DFT results

Compound, Symmetry, Case, Method, Electron affinity (EA) [eV]
Cu2 Se2 Sr1(11-20) surface, "P-3m1, trigonal", d_slab = 8.2 Å, HSE06 hybrid DFT, 2.47
Br1 Cs1 O4(001) surface, "I41/amd, tetragonal", d_slab = 7.4 Å, GGA-PBEsol, 3.71
S3 Sb2, "P-1, triclinic", "ultrathin sheet, layer count 1", SCAN, 3.21
Ca1 Mg1 Sb2, -, "(100) surface slab, film thickness ca. 9 Å, Miller indices {100} in the underlying tetragonal lattice, Cd substitution at the outermost Mg positions", optPBE-vdW, 4.07